First-principles data

Crystal	Case	Method	Remark	log10 of the unblocked reaction probability per gas-surface encounter at 300 °C (no blocking by the layer)
the reaction (CH3)2NNH2* → N(CH3)2* + NH2* on Ru(0001) precovered with 1.3 cod per nm²	1.59 nm² cell, cod: 1,5-cyclooctadiene	harmonic transition-state theory on r2SCAN+rVV10//rev-vdW-DF2	the same calculation in rev-vdW-DF2 missed its lab check on clean surfaces' barriers; any barrier to entering the layer is left out; may be too fast, as any rise to the separated fragments isn't counted	0.0
reaction Rh(EtCp)(cod)* → Rh(cod)* + (EtCp)* on Rh(111) precovered with 1.3 (EtCp) per nm²	1.57 nm² cell, cod: 1,5-cyclooctadiene	harmonic transition-state theory on RPBE//rev-vdW-DF2	the path may rise further; any barrier to entering the layer is left out; only an estimate, as no saddle converged; may be too fast, as any rise to the separated fragments isn't counted	-22.3
reaction Mo(CH2CHCH2)Cp(CO)2* → MoCp(CO)2* + CH2CHCH2* on Mo(321) precovered with 10.8 H per nm²	supercell area of 1.67 nm²	harmonic transition-state theory on rev-vdW-DF2	this method missed its lab check on clean surfaces' barriers; may be too fast, as any rise to the separated fragments isn't counted	0.0